{"formula": "h-BN", "sg": "P6_3/mmc", "case": "nitrogen antisite on the boron site adjacent to a boron monovacancy (N_B–V_B), at the measured lattice, charge -2, spin 1/2, about C1 symmetry, nucleus: N with 3 B at 1.43 to 1.46 Å, 2.85 Å from the atom with the most spin", "xc": "HSE06 hybrid DFT", "local p-channel spin population (PAW-sphere projection) [electrons]": 0.020}
{"formula": "quartz (O2Si)", "sg": "P3_221", "case": "substitutional carbon on the oxygen site adjacent to the potassium interstitial (C_O–K_i), charge 0, spin 1/2, about C1 symmetry, nucleus: O with 2 Si at 1.61 to 1.62 Å, 2.78 Å from the atom with the most spin", "xc": "HSE06 hybrid DFT", "local p-channel spin population (PAW-sphere projection) [electrons]": 0.023}
{"formula": "HfO2", "sg": "Pca21", "case": "Mg on Hf's site next to Si on Hf's site, charge -1, spin 1/2, about C1 symmetry, nucleus: O with 1 Si at 1.75 Å and 1 Hf at 2.44 Å, with the most spin", "xc": "HSE06 hybrid DFT", "remark": "this charge is never the stable one; the electron may be partly the host's own", "local p-channel spin population (PAW-sphere projection) [electrons]": 0.612}
{"formula": "monoclinic O2Zr", "sg": "P2_1/c", "case": "substitutional osmium on the zirconium site (Os_Zr), charge 0, spin 1, about C1 symmetry, nucleus: O with 1 Os at 2.05 Å and 3 Zr at 2.18 to 2.33 Å, 2.05 Å from the atom with the most spin", "xc": "HSE06 hybrid DFT", "local p-channel spin population (PAW-sphere projection) [electrons]": 0.047}
{"formula": "alpha-Al2O3", "sg": "R-3c", "case": "C on Al's site next to F on O's site, charge +1, spin 1/2, about C1 symmetry, nucleus: O with 1 C at 1.39 Å and 3 Al at 1.97 to 2.19 Å, 1.39 Å from the atom with the most spin", "xc": "HSE06 hybrid DFT", "local p-channel spin population (PAW-sphere projection) [electrons]": 0.042}
{"formula": "zircon-type O4SiZr", "case": "substitutional phosphorus on the silicon site adjacent to the hydrogen interstitial (P_Si–H_i), charge -1, spin 1/2, about C1 symmetry, nucleus: O with 1 P at 1.58 Å and 2 Zr at 2.25 to 2.36 Å, 2.36 Å from the atom with the most spin", "xc": "HSE06 hybrid DFT", "remark": "this charge is never the stable one", "local p-channel spin population (PAW-sphere projection) [electrons]": 0.001}
{"formula": "monoclinic Ga2O3", "case": "substitutional platinum on the gallium site (Pt_Ga), charge 0, spin 1/2, on the Ga site with 6 O at a mean 2.00 Å, about C1 symmetry, nucleus: O with 2 Ga at 1.84 to 1.95 Å and 1 Pt at 2.02 Å, 2.02 Å from the atom with the most spin", "xc": "HSE06 hybrid DFT", "local p-channel spin population (PAW-sphere projection) [electrons]": 0.010}
{"formula": "anatase TiO2", "sg": "I41/amd", "case": "N on O's site next to N on O's site, charge +1, spin 1/2, about Cs symmetry, nucleus: N with 1 N at 1.31 Å and 3 Ti at 2.05 to 2.23 Å, part of the defect and with the most spin", "xc": "HSE06 hybrid DFT", "remark": "this charge is never the stable one", "local p-channel spin population (PAW-sphere projection) [electrons]": 0.236}
{"formula": "HfZrO4", "sg": "Pc", "case": "Y on Zr's site, polar orthorhombic phase, Hf and Zr in alternate (001) planes, charge 0, spin 1/2, about C1 symmetry, nucleus: O with 2 Hf at 2.11 to 2.16 Å, 1 Y at 2.38 Å and 1 O at 2.39 Å, with the most spin", "xc": "HSE06 hybrid DFT", "remark": "a lower, rearranged state exists", "local p-channel spin population (PAW-sphere projection) [electrons]": 0.549}
{"formula": "wurtzite ZnO", "sg": "P63mc", "case": "Ag on Zn's site next to Na on Zn's site, charge -1, spin 1/2, about Cs symmetry, nucleus: O with 2 Zn at 1.92 Å, 1 Ag at 2.02 Å and 1 Na at 2.25 Å, 2.02 Å from the atom with the most spin", "xc": "HSE06 hybrid DFT", "remark": "sensitive to the k-mesh", "local p-channel spin population (PAW-sphere projection) [electrons]": 0.241}
{"formula": "GaInO4Zn", "sg": "P2/m", "case": "substitutional lithium on the zinc site adjacent to the fluorine interstitial (Li_Zn–F_i), Ga and Zn ordered in rows, charge +1, spin 3/2, about C1 symmetry, nucleus: O with 1 Ga at 1.89 Å and 2 Zn at 2.00 to 2.02 Å, 5.77 Å from the atom with the most spin", "xc": "HSE06 hybrid DFT", "local p-channel spin population (PAW-sphere projection) [electrons]": 0.410}
{"formula": "wurtzite GaN", "case": "substitutional tantalum on the gallium site (Ta_Ga), charge +1, spin 1/2, about Cs symmetry, nucleus: N with 3 Ga at 1.98 Å and 1 Ta at 2.05 Å, 2.05 Å from the atom with the most spin", "xc": "HSE06 hybrid DFT", "local p-channel spin population (PAW-sphere projection) [electrons]": 0.002}